With RPBE, we obtain for Hf impurity at the Sigma 11 (113) symmetric tilt boundary about [1-10] in fcc Cu (solute coverage of one atom per 0.85 nm²) (remark: only its sign in r2SCAN was checked against measurements) a Rice-Wang change in cleavage work per impurity atom (negative when embrittling), impurity at its minimum-energy site on either cleaved surface of 0.21 eV. With r²SCAN, we obtain for Al-for-Co substitution at the CSL interface of B20 CoSi(001) and TiN(111) (Ti-terminated) (1 solute per 1.15 nm², 6:15 surface unit cell match, twist angle 0°, TiN strain 1.5% and -2.4%) (remark: this method missed its lab check; an idealized interface, with no sites tried inside the TiN; r2SCAN probably overstates its magnetism; the host has moments that may be an artifact; the interface was relaxed in a higher electronic state; the conductor would break within itself first) a Rice-Wang change in cleavage work per impurity atom (negative when embrittling), impurity left on the TiN side of the cleaved interface of 1.01 eV and a change in interfacial work of separation ΔW_sep per area, solute on the TiN side after fracture of 0.14 J/m2. With RPBE, we obtain for Ru substituting for Cu at the coincidence interface of Al-terminated θ-CuAl2(001) with N-terminated WC-type TaN(0001) (one solute atom per 1.08 nm², matched at 3:15 surface cells, rotated by 15°, TaN strained by 0.1% and -3.7%) (remark: the same calculation in r2SCAN missed its lab check; an idealized interface, with no sites tried inside the TaN; the fracture surfaces are metastable; the conductor would break within itself first) a Rice-Wang change in cleavage work per impurity atom (negative when embrittling), impurity left on the CuAl2 side of the cleaved interface of -0.25 eV. With r²SCAN, we obtain for S substituting for Ni at the coincidence interface of NiAl(110) with O-terminated α-quartz SiO2(0001) (one solute atom per 1.74 nm², matched at 15:8 surface cells, rotated by 30°, SiO2 strained by 2.9% and 0.8%) (remark: this method missed its lab check; an idealized interface, with no sites tried inside the SiO2; the partner has distorted; the fracture surfaces are metastable; a lower, rearranged form isn't counted; the conductor would break within itself first; the bare oxygen-rich face may have a lower form) a Rice-Wang change in cleavage work per impurity atom (negative when embrittling), impurity left on the NiAl side of the cleaved interface of -1.10 eV and a change in interfacial work of separation ΔW_sep per area, solute on the NiAl side after fracture of -0.10 J/m2. Calculations on fcc Ir Σ9 (221)[1-10] symmetrical tilt grain boundary with Mg impurity (solute coverage of one atom per 0.89 nm²) with RPBE (remark: only its sign in r2SCAN was checked against measurements) yield a Rice-Wang change in cleavage work per impurity atom (negative when embrittling), impurity at its minimum-energy site on either cleaved surface of -0.90 eV. Calculations on Ni_Si at the (114)[1-10] symmetric tilt grain boundary in C11b WSi2 (solute coverage of one atom per 0.82 nm²) with GGA-PBEsol (remark: not checked against measurements; the fracture surfaces are metastable) yield a Rice-Wang change in cleavage work per impurity atom (negative when embrittling), impurity at its minimum-energy site on either cleaved surface of 1.33 eV. With RPBE, we obtain for Ni at the coincidence-site interface joining Mo(110) to TiN(001) (1 solute per 0.84 nm², 12:10 surface unit cell match, twist angle 26.2°, TiN strain -1.9% and -4.1%) (remark: the same calculation in r2SCAN missed its lab check; an idealized interface, with no sites tried inside the TiN; the fracture surfaces are metastable) a Rice-Wang change in cleavage work per impurity atom (negative when embrittling), impurity left on the TiN side of the cleaved interface of 2.93 eV. With r²SCAN, we obtain for Hf at the (11-21)[1-100] symmetric tilt grain boundary in hcp Ru (one solute atom per 0.84 nm²) (remark: only its sign was checked against measurements; the host has moments that may be an artifact) a Rice-Wang change in cleavage work per impurity atom (negative when embrittling), impurity at its minimum-energy site on either cleaved surface of -0.92 eV and a change in ideal work of separation per area, solute in its most stable free-surface site on either side of -0.18 J/m2. With RPBE, we obtain for bcc W Σ5 (210)[001] symmetrical tilt grain boundary with P impurity (solute coverage of one atom per 0.90 nm²) (remark: only its sign in r2SCAN was checked against measurements; may depend strongly on the coverage) a Rice-Wang change in cleavage work per impurity atom (negative when embrittling), impurity at its minimum-energy site on either cleaved surface of -1.52 eV. With r²SCAN, we obtain for Ta substituting for Ir at the Σ3 (112)[1-10] symmetric tilt grain boundary in CsCl-type IrAl (one solute atom per 0.88 nm²) (remark: not checked against measurements) a Rice-Wang change in cleavage work per impurity atom (negative when embrittling), impurity at its minimum-energy site on either cleaved surface of -0.55 eV, a change in ideal work of separation per area, solute in its most stable free-surface site on either side of -0.10 J/m2 and a fracture-surface segregation energy, lowest over the sites of both surfaces, relative to substitutional solute in bulk IrAl (negative = attractive) of -1.62 eV. With RPBE, we obtain for Cr at the Σ9 symmetric tilt boundary with GB plane (114) and tilt axis [1-10] in bcc Mo (solute coverage of one atom per 0.84 nm²) (remark: only its sign in r2SCAN was checked against measurements) a Rice-Wang change in cleavage work per impurity atom (negative when embrittling), impurity at its minimum-energy site on either cleaved surface of 0.40 eV. With GGA-PBEsol, we obtain for Si on the Ta site at the (10-12) twin boundary in WC-type TaN (solute coverage of one atom per 0.69 nm²) (remark: not checked against measurements) a Rice-Wang change in cleavage work per impurity atom (negative when embrittling), impurity at its minimum-energy site on either cleaved surface of -2.48 eV. With RPBE, we obtain for B solute atom at the [001] symmetric tilt Σ5 (210) grain boundary in face-centred cubic Au (solute coverage of one atom per 0.76 nm²) (remark: only its sign in r2SCAN was checked against measurements) a change in ideal work of separation per segregant atom, Rice-Wang thermodynamic model, segregant remaining at its as-fractured site (negative if embrittling) of -0.15 eV. With r²SCAN, we obtain for C substituting for Si at the metastable form of the coincidence interface of Si-terminated NiSi2(111) with N-terminated TiN(111) (1 solute per 0.88 nm², 7:12 surface unit cell match, twist angle 10.9°, TiN strain -2.8% and -2.8%) (remark: this method missed its lab check; an idealized interface, with no sites tried inside the TiN; the clean interface may be only metastable; the conductor would break within itself first; the fracture surfaces are metastable) a Rice-Wang change in cleavage work per impurity atom (negative when embrittling), impurity left on the NiSi2 side of the cleaved interface of 0.42 eV and a change in interfacial work of separation ΔW_sep per area, solute on the NiSi2 side after fracture of 0.08 J/m2. With RPBE, we obtain for Cl_Si at the CoSi2(111) (Si-terminated)/TaN(0001) (WC-type, Ta-terminated) coincidence interface (1 solute per 0.86 nm², 7:12 surface unit cell match, twist angle 10.9°, TaN strain -2.2% and -2.2%) (remark: the same calculation in r2SCAN missed its lab check; an idealized interface, with no sites tried inside the TaN; the conductor would break within itself first) a Rice-Wang change in cleavage work per impurity atom (negative when embrittling), impurity left on the TaN side of the cleaved interface of -3.74 eV. With r2SCAN+rVV10, we obtain for O at the coincidence interface of Cu(111) with two sheets of 2H-MoS2 (1 solute per 1.04 nm², 19:12 surface unit cell match, twist angle 6.6°, MoS2 strain -0.2% and -0.2%) (remark: the same calculation in r2SCAN missed its lab check; an idealized interface, with no sites tried inside the MoS2; includes a transfer of charge that parted faces wouldn't have) a Rice-Wang change in cleavage work per impurity atom (negative when embrittling), impurity left on the MoS2 side of the cleaved interface of 0.31 eV and a change in interfacial work of separation ΔW_sep per area, solute on the MoS2 side after fracture of 0.05 J/m2. With RPBE, we obtain for Nb impurity at the Sigma 11 (113) symmetric tilt boundary about [1-10] in fcc Rh (solute coverage of one atom per 0.84 nm²) (remark: only its sign in r2SCAN was checked against measurements) a change in ideal work of separation per segregant atom, Rice-Wang thermodynamic model, segregant remaining at its as-fractured site (negative if embrittling) of 0.04 eV. With r²SCAN, we obtain for oxygen at the coincidence-lattice interface between the (111) face of Cu and the (110) face of W (solute coverage 1 atom per 1.11 nm², 10:8 coincidence cell, 5.3° rotation, W strained -0.3% and -2.3%) (remark: this method missed its lab check; an idealized interface, with no sites tried inside the W; the conductor would break within itself first) a Rice-Wang change in cleavage work per impurity atom (negative when embrittling), impurity left on the Cu side of the cleaved interface of -0.40 eV and a change in work of separation per area for cleavage that leaves the solute on copper of -0.06 J/m2. With r²SCAN, we obtain for tin at the coincidence-lattice interface between the (111) face of Cu and the (110) face of Mo (solute coverage 1 atom per 1.11 nm², 10:8 coincidence cell, 5.3° rotation, Mo strained 0.3% and -1.7%) (remark: this method missed its lab check; an idealized interface, with no sites tried inside the Mo; the conductor would break within itself first) a Rice-Wang change in cleavage work per impurity atom (negative when embrittling), impurity left on the Cu side of the cleaved interface of -1.12 eV and a change in work of separation per area for cleavage that leaves the solute on copper of -0.16 J/m2. Calculations on interfacial Zn at coincident Cu(111)/w-AlN(0001) (Al-terminated) (1 solute per 0.72 nm², 13:9 surface unit cell match, twist angle 13.9°, AlN strain -2.2% and -2.2%) with r²SCAN (remark: this method missed its lab check; an idealized interface, with no sites tried inside the AlN; the conductor would break within itself first; includes a transfer of charge that parted faces wouldn't have) yield a Rice-Wang change in cleavage work per impurity atom (negative when embrittling), impurity left on the AlN side of the cleaved interface of 0.36 eV and a change in interfacial work of separation ΔW_sep per area, solute on the AlN side after fracture of 0.08 J/m2. Calculations on Nb at the Mo/β-Si3N4 coincidence phase boundary, (110) plane of Mo against (0001) plane of β-Si3N4 (1 solute per 1.05 nm², 15:2 surface unit cell match, twist angle 19.5°, Si3N4 strain 3.6% and 1.5%) with r²SCAN (remark: this method missed its lab check; an idealized interface, with no sites tried inside the Si3N4; the fracture surfaces are metastable; the parted face has a broken bond, near which the guest sits; includes a transfer of charge that parted faces wouldn't have) yield a Rice-Wang change in cleavage work per impurity atom (negative when embrittling), impurity left on the Si3N4 side of the cleaved interface of -0.84 eV and a change in interfacial work of separation ΔW_sep per area, solute on the Si3N4 side after fracture of -0.13 J/m2. With RPBE, we obtain for Mn substituting for Si at the (111) twin boundary in MnP-type NiSi (one solute atom per 1.14 nm²) (remark: not checked against measurements; the cut leaves faces that lie above the crystal's plain ones) a change in ideal work of separation per segregant atom, Rice-Wang thermodynamic model, segregant remaining at its as-fractured site (negative if embrittling) of -0.34 eV. With r²SCAN, we obtain for Co substituting for Ni at the NiAl(110)/Ta-terminated WC-type TaN(0001) coincidence interface (1 solute per 1.51 nm², 13:20 surface unit cell match, twist angle 16.1°, TaN strain 1.5% and -0.6%) (remark: this method missed its lab check; an idealized interface, with no sites tried inside the TaN; the host has moments that may be an artifact; its electronic state is unsure; the conductor would break within itself first) a Rice-Wang change in cleavage work per impurity atom (negative when embrittling), impurity left on the TaN side of the cleaved interface of 0.90 eV and a change in interfacial work of separation ΔW_sep per area, solute on the TaN side after fracture of 0.10 J/m2. Calculations on Ti substituting for Sc at the coincidence interface of Al3Sc(111) with two sheets of graphene (one solute atom per 0.87 nm², matched at 3:16 surface cells, rotated by 30°, graphene strained by 1.8% and 1.8%) with r2SCAN+rVV10 (remark: the same calculation in r2SCAN missed its lab check; an idealized interface, with no sites tried inside the graphene) yield a Rice-Wang change in cleavage work per impurity atom (negative when embrittling), impurity left on the Al3Sc side of the cleaved interface of 0.01 eV and a change in interfacial work of separation ΔW_sep per area, solute on the Al3Sc side after fracture of 0.00 J/m2. Calculations on Co dopant at the coincidence-site-lattice interface between Rh(111) and two stacked graphene sheets (one solute per 0.81 nm² of interface, 13:16 surface-cell match, rotation angle 13.9°, graphene under -1.6% and -1.6% in-plane strain) with rev-vdW-DF2 (remark: the same calculation in r2SCAN missed its lab check; an idealized interface, with no sites tried inside the graphene) yield a Rice-Wang strengthening energy per solute atom (negative if embrittling) with the solute on the graphene fracture surface of 4.24 eV. Calculations on Zr at the coincidence interface of Cu(111) with Ru(0001) (one solute atom per 0.72 nm², matched at 13:12 surface cells, rotated by 16.1°, Ru strained by -2.7% and -2.7%) with GGA-PBEsol (remark: the same calculation in r2SCAN missed its lab check; an idealized interface, with no sites tried inside the Ru; the conductor would break within itself first) yield a Rice-Wang change in cleavage work per impurity atom (negative when embrittling), impurity left on the Ru side of the cleaved interface of 0.02 eV. With r²SCAN, we obtain for interstitial H at the Σ5 (210)[001] symmetric tilt grain boundary in rock-salt TiN (one solute atom per 0.80 nm²) (remark: not checked against measurements) a Rice-Wang change in cleavage work per impurity atom (negative when embrittling), impurity at its minimum-energy site on either cleaved surface of -0.44 eV, a change in ideal work of separation per area, solute in its most stable free-surface site on either side of -0.09 J/m2 and a free surface segregation energy E_seg (bulk TiN interstitial reference, solute in its lowest-energy site on either fracture surface, exothermic negative) of -3.23 eV. Calculations on tungsten at the coherent heterophase boundary joining the (111) plane of rhodium to the (0001) plane of ruthenium (solute coverage 1 atom per 0.75 nm², 1:1 coincidence cell, 0° rotation, Ru strained -0.6% and -0.6%) with r²SCAN (remark: this method missed its lab check; an idealized interface, with no sites tried inside the Ru; the host has moments that may be an artifact; the conductor would break within itself first) yield a Rice-Wang change in cleavage work per impurity atom (negative when embrittling), impurity left on the Ru side of the cleaved interface of 2.59 eV and a change in work of separation per area for cleavage that leaves the solute on ruthenium of 0.55 J/m2. With r²SCAN, we obtain for B substituting for Si at the coincidence interface of tetragonal MoSi2(110) with Ru(0001) (solute coverage 1 atom per 1.24 nm², 7:19 coincidence cell, 4.2° rotation, Ru strained 1.6% and 1.3%) (remark: this method missed its lab check; an idealized interface, with no sites tried inside the Ru; the conductor would break within itself first) a Rice-Wang change in cleavage work per impurity atom (negative when embrittling), impurity left on the Ru side of the cleaved interface of -0.13 eV and a change in work of separation per area for cleavage that leaves the solute on ruthenium of -0.02 J/m2. Calculations on Ti in place of Co at the Σ3 (112)[1-10] symmetric tilt boundary of CaF2-structure CoSi2 (solute coverage of one atom per 1.04 nm²) with r²SCAN (remark: not checked against measurements; the fracture surfaces are metastable) yield a Rice-Wang change in cleavage work per impurity atom (negative when embrittling), impurity at its minimum-energy site on either cleaved surface of -1.67 eV, a change in ideal work of separation per area, solute in its most stable free-surface site on either side of -0.26 J/m2 and a free-surface segregation energy from its most stable form, off the lattice sites beside an empty Co site, in bulk CoSi2 (negative if bound) (solute at its most stable site on either fracture surface) of -2.17 eV. With r²SCAN, we obtain for Co_Si at the (114)[1-10] symmetric tilt grain boundary in C11b MoSi2 (solute coverage of one atom per 0.81 nm²) (remark: not checked against measurements; the host has moments that may be an artifact; the fracture surfaces are metastable) a change in ideal work of separation per segregant atom, Rice-Wang thermodynamic model, segregant remaining at its as-fractured site (negative if embrittling) of 1.83 eV, a change in work of separation per unit area (solute left in its as-cleaved position) of 0.36 J/m2 and a surface binding energy of the solute with respect to a substitutional site in bulk MoSi2, solute left in place on cleavage, negative for binding of -0.86 eV. Calculations on Se at the coincidence interface of Cu(111) with N-terminated TiN(111) (one solute atom per 0.66 nm², matched at 4:3 surface cells, rotated by 30°, TiN strained by -2.4% and -2.4%) with GGA-PBEsol (remark: the same calculation in r2SCAN missed its lab check; an idealized interface, with no sites tried inside the TiN) yield a Rice-Wang change in cleavage work per impurity atom (negative when embrittling), impurity left on the TiN side of the cleaved interface of -0.90 eV.